| Formula | Symmetry | System | Theory | Remark | Result |
|---|---|---|---|---|---|
| indium molybdenum oxide In2MoO6 | P321 | - | DFT (r2SCAN) | - | mean atomic volume 12.2 Å^3/atom |
| TiTa2AgZnSn2Ge | Pm | - | DFT (r2SCAN) | the magnetic order is undecided | maximum local magnetic moment 0.91 Bohr magnetons; magnetization 0.00 T; absolute value of the spin polarization at EF 0.00 % |
| Ag2GaIO6 | R-3 | (10-11) facet | r²SCAN+rVV10 | - | vacuum work function 5.24 eV |
| cadmium nickel oxide Cd4NiO5 | C2/m | - | r²SCAN+U | - | D_calc 7.99 g/cm³; energy relative to competing phases 50 meV atom⁻¹ |